At the DFT-r2SCAN level, In$_2$ScYN$_4$ in R3m, #160 (+2% biaxial strain in the (0001) plane) shows a volume of 13.2 Å³/atom.
According to DFT-HSE06, LaAgW2O8 in I-4 has a calculated smallest direct gap of 4.796 eV.
According to PBEsol+DMFT, Nb$_2$C in P-3m1, #164 (+0.75% biaxial strain in the (10-10) plane) has a largest lasting moment of a d shell in the paramagnet of 0.000 μB, a largest instantaneous moment of a d shell of 1.683 μB and a mass enhancement of the quasiparticles of 1.081.
According to DFT-r2SCAN, PbCuSeF in P4/nmm, #129 (remark: doubtful) has a mean electron mass of 0.66 m_e.